- non-crystalline SiO2 with 4.1 surface OH groups per square nanometer, 1,2,4-triazole adsorbed, 1.45 nm² supercell: transition-state theory on rev-vdW-DF2//r²SCAN+rVV10 (remark: not checked against measurements; one patch of a glass that a learned potential made; the slab has a lower form) Arrhenius desorption activation energy of the intact molecule at 250 °C 1.08 eV, log10 of the rate constant for non-dissociative desorption in s⁻¹ at 150 °C 4.5, log10 of the rate constant for non-dissociative desorption in s⁻¹ at 250 °C 6.9, log10 of the rate constant for non-dissociative desorption in s⁻¹ at 350 °C 8.6, log10 of the rate constant for non-dissociative desorption in s⁻¹ at 450 °C 9.8
- a free-standing (001) film of 6 cation layers cut from tetragonal (P42/nmc) HfO2, indexed on a 3.6 × 3.6 × 5.2 Å cell, 2×1 cell, bare: r²SCAN+rVV10 (remark: not checked against measurements) bulk energy of the parent phase with respect to monoclinic P21/c bulk 127.8 meV per cation
- substrate-free Hf0.5Zr0.5O2 film 5 cation layers thick, cut parallel to the (100) plane of the monoclinic P21/c crystal, Hf/Zr/Hf/Zr plane sequence, bare faces: r²SCAN+rVV10 (remark: this method missed its lab check) interlayer relaxation between cation layers 1 and 2 relative to the bulk (numbered from the surface with the higher vacuum level) -2.2 %, interlayer relaxation between cation layers 2 and 3 relative to the bulk (numbered from the surface with the higher vacuum level) 0.2 %, interlayer relaxation between cation layers 3 and 4 relative to the bulk (numbered from the surface with the higher vacuum level) -1.6 %, interlayer relaxation between cation layers 4 and 5 relative to the bulk (numbered from the surface with the higher vacuum level) -2.0 %
- a single Rh adatom at a B step (with a triangular microfacet), with Bi in every second site of its edge, of Rh(111): GGA-PBEsol (remark: the same calculation in r2SCAN+rVV10 missed its lab check on metal adatoms; the added element's arrangement is assumed; one such structure, met by chance) E_ads (free-atom reference) after it has entered or rearranged the surface -6.765 eV
- amorphous In-Ga-Zn-O (In:Ga:Zn = 3:1:1), O atom (neighbours In at 2.05 Å (which has 6 O), In at 2.07 Å (5 O), In at 2.09 Å (6 O)), non-defective cell, melt-quench realization 2, spectrum broadened by 1 eV, photon energies calibrated using the experimental ZnO peak: LAK with a full core hole on r²SCAN geometries (remark: such values missed their lab check; a learned potential made the glass) O K-edge absorption threshold (taken at a cross-section of 0.25 Mb) 531.42 eV, center of gravity of the O K-edge absorption from 528 to 548 eV 538.62 eV, energy of the 1st of 4 peaks in the oxygen K-edge X-ray absorption spectrum 533.0 eV, O K-edge photoabsorption peak location (no. 2 of 4) 535.5 eV, E_peak (O K-edge absorption, peak 3 of 4) 538.0 eV, O K-edge NEXAFS peak position (4th of 4) 547.2 eV
- Cl-covered Si(001)-(2×1) with rebonded SB step edges, apart from the reacting sites, reaction Cl* + H* → HCl(g) (recombinative desorption) at two neighbouring rebonded atoms at a step's foot (Si-Cl and Si-H), 4.73 nm² surface cell: r²SCAN+rVV10 (remark: this method missed its lab check on barriers; the saddle may be that of another motion) ΔE‡ 2.97 eV, activation energy of the reverse reaction starting from the adsorbed products 0.05 eV, overall energy barrier including desorption (largest rise from any state to a later one) 3.15 eV
- amorphous In-Zn-O with In:Zn = 1:1, In atom (bonded to 5 O at 2.09 to 2.28 Å), quenched structure 2, no defects: r2SCAN meta-GGA (remark: such values missed their lab check, which had only other elements; a learned potential made the glass) QCC C_Q for In-115 244 MHz, quadrupole asymmetry parameter η 0.38
- atomic N adsorbed on fluorinated α-Al2O3(0001), with 15.3 bridging F per nm², coverage of 0.73 × 10¹⁴ cm⁻²: rev-vdW-DF2//r²SCAN+rVV10 (remark: not checked against measurements) adsorption energy (negative if bound) -0.06 eV, adsorption energy E_ads, with ½ E(N2) as the adsorbate reference 5.09 eV